Calculated properties

We ran GGA-PBE on a sheet of ScInS3 (on the lattice of ScInSe3) (remark: doubtful) and found that its electron affinity is 4.61 eV.
We ran GGA-PBE on K2PdAs2 (space group Cmcm) and found that its volume is 29.3 Å³/atom.
We ran GGA-PBEsol on ordered In0.5Ga0.5As (space group P3m1) (-1.5% isotropic strain within the (0001) plane) and found that its volume is 25.4 Å³/atom.
We ran PW91 on Lu2Sc2Si3 (space group P-6m2) (under 2 GPa) and found that its theoretical band gap is 0.00 eV.